First-principles data

hybrid DFT (HSE06) run on CrB-type AlHf (Cmcm) finished: calculated band gap Eg = 0.00 eV
N12-SX run on GaScO3 (Pcca) finished: calculated smallest direct gap = 5.645 eV
WC run on HgZn2Se2Te (Cm) finished: atomic volume = 26.1 Å3/atom
r2SCAN+D3(BJ) run on TlNa3I4 (Cmmm) finished: atomic volume = 35.5 Å3/atom